First-principles data

At the optB88-vdW//r2SCAN+rVV10 level, the reaction MoCl5 → MoCl4* + Cl* at a full inhibitor layer of aniline (bound by aniline → C6H6N* + H*; 2.7 per nm²), less one molecule per cell, on bare NiSi(010) slab cut from the Pnma cell with b as its shortest edge (cell footprint 1.13 nm²) (remark: not checked against measurements; other bonds change too; the slab has a lower form) shows an energy change of reaction from isolated reactants to adsorbed products of -3.36 eV.
At the PBEsol level, RuSb (space group Pnma, orthorhombic) (structure optimized with r2SCAN, axes chosen so that c > a > b) shows an average Fermi velocity of 3.32 ×10⁵ m/s.